Calculated properties

Calculations on the reaction O-H* + O-TiCl3* → (O)2TiCl2* + HCl (later ligand exchange; following O-H* + TiCl4 → O-TiCl3* + HCl; the grafted Ti is bonded to one O and one OH of the surface) on a-InGaZnO4 (6.9 OH/nm²) (simulation cell of area 1.16 nm²) with rev-vdW-DF2//r²SCAN+rVV10 (remark: not checked against measurements; one patch of a glass that a learned potential made) yield a reaction energy to the separated products of 0.69 eV, a ΔE_r to the adsorbed state, before desorption of 0.32 eV and an energy cost of releasing the product molecule from the surface into the gas phase of 0.37 eV.
With HSE06 on r²SCAN geometries, we obtain for an O atom (bonded to 2 In and 2 Zn; 3.34 Å from the defect) at an O vacancy with one H 2.2 Å away (charge -1; as H on metal; the missing O was bonded to 2 In and 2 Ga; the metals nearest to the vacant site are In at 1.5 Å, Zn at 1.7 Å, In at 2.3 Å, Ga at 2.8 Å and Ga at 3.7 Å) in amorphous phase of In-Ga-Zn-O with 4:2:3 cation stoichiometry (remark: such values missed their lab check; a learned potential made the glass; metals trap two of the electrons, and in HSE06 such forms are almost never as stable as charge +1) a ¹⁷O NMR quadrupolar coupling parameter C_Q of -1.77 MHz.
With rev-vdW-DF2, we obtain for the band of the Mo-N stretch of N bonded to Mo and Si (mixed with the Si-N stretch of N bonded to Mo and Si; twist of NH2 bonded to two Si; one mode per cell) at the reacting site after the step N-H* + MoF6 → N-MoF5* + HF on NH2/NH-terminated β-Si3N4(0001) (6.0 NH2 nm⁻², 6.0 NH nm⁻²) (simulation cell of 1.5 nm²) (remark: not checked against measurements; other bonds also changed, which the equation doesn't show; the product may have lower forms) an absolute IR intensity A per cell (E-field perpendicular to the surface) of 210 km/mol.
Calculations on gaseous InMe(dmp) (name: (3-dimethylaminopropyl)(methyl)indium) with binary-encounter-Bethe (BEB) theory on G0W0 levels//ωB97X-D3(BJ) (remark: this method missed its lab check) yield a peak value of the total electron ionisation cross-section Q_ion of 25.7 Å².
With transition-state theory on PBEsol with r²SCAN+rVV10's prefactor, we obtain for a single Rh adatom at an A step (with a square microfacet) of Ag(111) (remark: the same calculation in r2SCAN+rVV10 missed its lab check on barriers; the adatom is metastable, as it's lower once it enters or rearranges the surface) a downhill hop rate across the step edge, per path, 25 °C of 6e-05 s⁻¹, a downhill hop rate across the step edge, per path, 100 °C of 0.13 s⁻¹, a downhill hop rate across the step edge, per path, 250 °C of 760 s⁻¹ and a downhill hop rate across the step edge, per path, 400 °C of 95000 s⁻¹.
With PBEsol on HSE06 geometries, we obtain for the Hf(Si)–Zr(Si) complex in quartz (SiO2) [#154] (charge -1, spin 1/2, about C1 symmetry, nucleus: Si with 4 O at 1.58 to 1.63 Å, 5.16 Å from the atom with the most spin) (remark: a lower, rearranged state exists; the isotropic part lacks core polarization) a ²⁹Si isotropic hyperfine coupling constant of -14.6 MHz and a ²⁹Si dipolar hyperfine coupling T (A∥ = a_iso + 2T) of -0.75 MHz.
Calculations on interstitial S in TiC [Fm-3m] (another low site, S takes a site of C and pushes that atom out, S next to 6 Ti and 3 C, host C displaced off the lattice sites, 0.03 Å from the nearest ideal C site) with r2SCAN (remark: rough, from a coarse k-mesh) yield a relaxation volume of 17.7 Å^3.
Calculations on the ligand transfer F* + Al(CH3)3 → CH3* + AlF(CH3)2, which hands CH3 to a top Ga atom (originally bonded to 3 F and 2 O) on fluorinated β-Ga2O3(010) with 11.6 F/nm² (cell area 1.37 nm²) with rev-vdW-DF2//r²SCAN+rVV10 (remark: r2SCAN+rVV10 missed its lab check on barriers; a bond has opened before the start, over an unknown barrier; the saddle may be that of another motion; the surface is metastable, as it has a lower form) yield a transition state energy with respect to the separated reactants of -1.99 eV and a reverse activation barrier relative to the adsorbed products of 0.61 eV.
Calculations on an ordered monolayer of the phosphonic acid C8H19O3P (R-PO(OH)2 → RPO3* + H2, R = octyl) on bare Rh(111) (3.22 molecules per nm², 1 per cell) with optB88-vdW on rev-vdW-DF2 geometries (remark: not checked against measurements) yield an energy of reaction per attached molecule starting from the unfunctionalised substrate and the gas (negative if downhill) of -1.71 eV.
With rev-vdW-DF2, we obtain for the band of the symmetric C-H stretch of CH2 bonded to two C (2 modes per cell) at the reacting site after the step Ru(EtCp)2 → C14H17Ru* + H* (Ru(EtCp)2 dissociates at a C-H bond of an ethyl's CH3) on bare (111)-oriented Ir (simulation cell of 1.0 nm²) (remark: the product may have lower forms) a mean bond length ⟨r⟩ of the stretching bonds of 1.108 Å.
With HSE06, we obtain for La on Al's site next to Si on Al's site in α-Al2O3 [R-3c] (charge 0, spin 1/2, about C1 symmetry, nucleus: O with 1 Si at 1.71 Å, 2 Al at 1.83 to 1.93 Å and 1 La at 2.55 Å, 1.71 Å from the atom with the most spin) (remark: this charge is never the stable one; the sign means little, as η is near 1) a ¹⁷O quadrupole coupling constant of -3.60 MHz and a quadrupolar asymmetry parameter η_Q of 0.99.
Calculations on the second transition state for Si–O bond cleavage in Si(OH)F2-OSiH3 (SiO2 cluster model) by HF in aqueous solution (2 further explicit waters, etchant at 1 mol/L, associative path; at this point: H transfer) with ωB97M-V/SMD//B3LYP-D4 yield a Si(central)–O(leaving) Wiberg index of 0.46, an intrinsic atomic orbital (IAO) charge on the Si center of 2.02 e and an IAO atomic charge on the departing O atom of -0.90 e.
Calculations on the reaction of adsorbed RhCl(CO)2 with adsorbed hydrogen to form adsorbed Rh(CO)2 and adsorbed HCl on Al/Rh-terminated RhAl(110) carrying 11.9 preadsorbed H atoms per nm² (A = 1.01 nm²) with r²SCAN+rVV10//rev-vdW-DF2 (remark: the same calculation in rev-vdW-DF2 missed its lab check on clean surfaces' barriers; the clean surface's value is doubtful) yield a TS energy shift, covered minus clean surface, gas-referenced of 0.32 eV.
Calculations on Au(Al) in wurtzite AlN [#186] (charge -2, atom: Al with 4 N at 1.81 to 1.91 Å, 3.1 Å from the defect) with PBEsol ΔSCF on r²SCAN geometries (remark: such values missed their lab check, which had only other elements) yield an Al 2p core-level shift (CLS) referenced to the ideal bulk crystal of -1.15 eV.
With HSE06 on r²SCAN geometries, we obtain for a Ga atom (bonded to 5 O at 1.89 to 1.98 Å) in amorphous phase of In-Ga-Zn-O with 2:3:1 cation stoichiometry (sample 8, generated by quenching, no defect introduced) (remark: such values missed their lab check; a learned potential made the glass) a gallium-71 quadrupolar coupling C_Q of 22.1 MHz.
With one-shot HSE06 on r²SCAN+rVV10 orbitals and geometries, we obtain for a free-standing (011) slab of polar orthorhombic (Pca21) Hf0.5Zr0.5O2 with 8 cation layers (polar along c, Hf and Zr alternating plane by plane, strained biaxially to -3%, 1 OH⁻ at the positive end and 1 H⁺ at the negative end of the polarization, per 35 Å² cell) (remark: not checked against measurements; the bare film is only metastable; it may have no barrier to the lower form; sensitive to the arrangement of H; only metastable) a ΔIP vs. bare film (bulk VBM reference, mean of both surfaces) of -0.45 eV.
Calculations on the etch step (*Si)2(*SiF)SiF → the surface without it + SiF2(g) (SiF2 leaving, with its neighbour's F; doped with P; P in place of a subsurface Si, two bonds from the site) on Si(100)-(2×1), with one F on each dimer atom (1.18 nm² cell) with r²SCAN+rVV10 (remark: for the first to leave a perfect terrace; for very heavy doping, and the dopant's effect is uncertain by about 0.1 eV) yield a change in supercell dipole along the outward surface normal, from the pre-reaction surface to the post-reaction surface free of gaseous products of 0.09 e Å.
Calculations on the formation of SiCl2I* and Cl* from adsorbed SiCl3I on (010)-oriented ScSi with Sc/Si surface termination (Miller indices for c < a < b) with harmonic transition-state theory on RPBE//rev-vdW-DF2 (remark: it probably has a faster way to split; only an estimate, as no saddle converged; a reactant or product has no intact minimum) yield a log10(k_rev/s⁻¹) at 300 °C, per site at unit coverages of -17.4.
With r2SCAN, we obtain for a Ge dangling bond (backed by three Ge) near the interface of GeO2 on Ge(001) (0.9 Å into the Ge from interface 1, total charge 0, reaction: Ge• + H2O → Ge-OH + H) (remark: one path at one site in one model; the bonds that change differ from those named; the released atom ends up bonded, not free; may include a change elsewhere in the stack; not checked against measurements) an energy of the transition state with respect to the neutral dangling bond plus free H2O of 1.43 eV and a FS energy referenced to the separated reactants, neutral dangling bond and gas-phase H2O of 1.04 eV.
Calculations on Pt(CH3)2(cod) + Si2Cl6 → Pt(SiCl3)(CH3)(cod) + SiCl3CH3 in the gas phase (cod = 1,5-cyclooctadiene) (cod: 1,5-cyclooctadiene) with ωB97X-D3(BJ) yield a length of the newly formed Pt–Si bond in the first product of 2.28 Å, a Pt-Si Mayer BO (bond formed, product 1) of 0.94, a Hirshfeld charge q(Pt) in the first product of 0.26 e, a new Si–C bond length in the second product of 1.84 Å, a Mayer's bond order for the new silicon-carbon bond in the second-listed product of 1.18 and a Hirshfeld atomic charge of Si in the second reaction product of 0.36 e.
Calculations on RuSi [#221] (under (110)[1-10] shear, all other stress components relaxed) with PBEsol (remark: the same calculation in r2SCAN missed its lab check; in r2SCAN an instability sets in before the peak) yield a theoretical strength in shear τ_th (first local maximum of the Cauchy stress) of 20.4 GPa.
With r²SCAN on r²SCAN+rVV10 geometries, we obtain for one H2 molecule in Hf2Si2O5N2 (amorphous) (at the bottleneck of one simulation cell, centered 1.77 Å from the nearest atom of the unperturbed glass, shortest guest–host contact H···O 1.83 Å) (remark: not checked against measurements; a learned potential made the glass; bonds of the glass change; what the saddle joins is unconfirmed; the barrier is only a lower bound for its path) a permeation activation energy E_P (maximum along the most favorable pathway through the glass, measured from the free gas) of 1.82 eV and an energy barrier for diffusion along the easiest path through the glass (highest point minus lowest-energy site) of 1.67 eV.
Calculations on an In atom (bonded to 6 O; 3.24 Å from the defect) at interstitial H (charge -1; as a hydroxyl; nearest metals Ga at 2.4 Å, In at 2.5 Å, In at 2.6 Å, Ga at 3.1 Å and In at 3.2 Å) in amorphous In-Ga-O with In:Ga = 1:1 with r2SCAN (remark: such values missed their lab check, which had only other elements; a learned potential made the glass; metals trap two of the electrons, and in HSE06 such forms are almost never as stable as charge +1; includes a lasting rearrangement of the glass) yield a ¹¹⁵In quadrupolar coupling constant C_Q of 299 MHz and a η_Q of 0.23.
With r2SCAN, we obtain for a Zn atom (bonded to 4 O; 3.56 Å from the defect) at an O vacancy holding one H (charge +1; as H on metal; the missing O was bonded to 2 In and 2 Zn; nearest metals Zn at 2.0 Å, In at 2.3 Å, In at 2.3 Å, Zn at 3.0 Å and Zn at 3.1 Å) in amorphous phase of In-Ga-Zn-O with 2:1:3 cation stoichiometry (remark: such values missed their lab check; a learned potential made the glass) an electric quadrupole interaction constant C_Q(⁶⁷Zn) of -25.4 MHz and a η_Q of 0.53.